{"compound": "MgGa2SnAs4", "space_group": "I-42m", "system": "(102) surface", "method": "r²SCAN+rVV10", "surface energy [J m⁻²]": 0.79}
{"compound": "CaZn5(0001) surface", "space_group": "P6/mmm, #191", "method": "DFT (r2SCAN)", "surface energy [J m⁻²]": 1.20}
{"compound": "Mo2GaC MAX phase", "space_group": "P63/mmc", "system": "(20-21) surface", "method": "DFT (r2SCAN)", "surface energy [J m⁻²]": 1.86}
{"compound": "ZrSnSe4(010) surface", "space_group": "Imm2, #44", "method": "r²SCAN+rVV10", "surface energy [J m⁻²]": 0.34}
{"compound": "LiPF6·3H2O(10-11) surface", "space_group": "P63mc, #186", "method": "r²SCAN+rVV10", "remark": "may be polar", "surface energy [J m⁻²]": 0.73}
{"compound": "RaMgCrF7(10-2) surface", "space_group": "P21/c, #14", "system": "ISPIN = 1", "method": "r²SCAN+U", "surface energy [J m⁻²]": 0.55}
{"compound": "BaH(OH)", "space_group": "Pnma, #62", "system": "(210) surface", "method": "DFT (r2SCAN)", "surface energy [J m⁻²]": 0.42}
{"compound": "Ti2ZnN", "space_group": "Cmcm", "system": "(010) surface", "method": "DFT (r2SCAN)", "surface energy [J m⁻²]": 1.76}